DFT results

AlVO2(BO3) (P2_1/c) / r2SCAN+U (remark: the magnetic order is undecided) / largest atomic magnetic moment: 0.71 μ_B / μ0M: 0.00 T / energy of the lowest non-ferromagnetic order relative to the ferromagnetic state: 0.0 meV per magnetic atom
Ba5B29O4 (C2) / r²SCAN / modulus of elasticity in shear: 131 GPa / elastic modulus: 303 GPa
AuGeSe3 (Pbcn) / r2SCAN+rVV10 / atomic volume: 28 Å3/atom
Th5Ir2Pt2Cd (P2/m) / r²SCAN / ρ_calc: 13.83 g/cc / energy relative to competing phases: 47 meV/atom / cohesive energy Ec: 6.60 eV/atom / DOS at EF: 0.76 per eV per atom
NiCo3S4 (P1) / r2SCAN+rVV10 / formation energy per atom: -0.5 eV/atom
W2ReOs2C (P-6m2) / r²SCAN / incompressibility: 383 GPa
Cu2AgIn3 (P-3m1) / a learned potential, on a structure that the potential relaxed and DFT didn't / mean atomic volume of the structure optimised with a machine-learned potential and not with DFT: 18.07 Å3/atom / ΔEf with both energy and relaxation from an ML potential instead of DFT: 0.078 eV/atom / MLP-predicted formation energy with respect to competing phases for a structure relaxed by the MLP only, without DFT: 140 meV/atom
rock-salt MgS (Fm-3m) / r²SCAN / calculated energy gap: 3.5 eV